DFT results

Task: estimate the GGA-PBEsol result for ordered Ga0.5Al0.5Sb (space group P3m1, trigonal).
Answer: shear modulus (Hill average) 29.03 GPa, Young's modulus (Hill average) 73.57 GPa, elastic constant C11 95.89 GPa, elastic constant C12 35.02 GPa, elastic constant C13 25.05 GPa and elastic constant C33 111.9 GPa

Q: What does MACE-MPA-0 (machine-learned potential) give for Li3NbO8 (space group I-42m, tetragonal)?
A: The shear modulus (Hill average) is 26.66 GPa, the Young's modulus (Hill average) is 69.34 GPa, the elastic constant C11 is 124.8 GPa, the elastic constant C12 is 46.99 GPa, the elastic constant C13 is 33.84 GPa and the elastic constant C33 is 69.29 GPa.